| crystal | method | energy relative to the zinc blende structure [meV/atom] |
|---|---|---|
| NiAs-type MgS | MS1 | 37.22 |